First-principles data

Calculations on Al5 Ca2 Sn1 Sr3 (P$\bar{6}$m2) with hybrid DFT (HSE06) yield an average DOS within approximately ±0.4 eV of the Fermi level of 0.321 states/eV per atom.